crystal; symmetry; system; method; result
tetragonal Ni9Co2As; No. 123; -; PBEsol+SOC; "near-Fermi-level density of states (DOS, window half-width ≈ 0.4 eV) 1.284 states/eV per atom; maximum local spin moment 1.698 μB; largest single-atom μ_orb (magnitude) 0.097 μB"
CuGa2Te4; Fmm2; -; HISS; near-Fermi-level density of states (DOS, window half-width ≈ 0.4 eV) 0.375 states/eV per atom
triclinic C3H6N10Te3; No. 1; at p = 2 GPa; rVV10; near-Fermi-level density of states (DOS, window half-width ≈ 0.4 eV) 0.151 states/eV per atom
monoclinic ZrHf5C4N2; No. 12; -; GGA-PBEsol; near-Fermi-level density of states (DOS, window half-width ≈ 0.4 eV) 0.171 states/eV per atom
orthorhombic TaNb11; No. 65; at p = 9 GPa; HSE; near-Fermi-level density of states (DOS, window half-width ≈ 0.4 eV) 1.143 states/eV per atom
tetragonal Fe2CaB2; No. 139; -; r²SCAN; "near-Fermi-level density of states (DOS, window half-width ≈ 0.4 eV) 0.457 states/eV per atom; Hill shear modulus 66.06 GPa; isotropic Young's modulus in the Voigt–Reuss–Hill (VRH) scheme 160.7 GPa; max. Γ phonon freq. (computed cell) 624.4 1/cm; maximum local spin moment 1.292 μB; orbital contribution to the magnetic moment of the most magnetic element 0.019 μB"
tetragonal ZnLi3Rh8Ge4; No. 139; -; HSE; near-Fermi-level density of states (DOS, window half-width ≈ 0.4 eV) 0.194 states/eV per atom
monoclinic V2Se5; No. 11; -; r2SCAN+D3(BJ); "near-Fermi-level density of states (DOS, window half-width ≈ 0.4 eV) 0.370 states/eV per atom; DOS spin polarization near EF 46.61 %; maximum local spin moment 1.479 μB"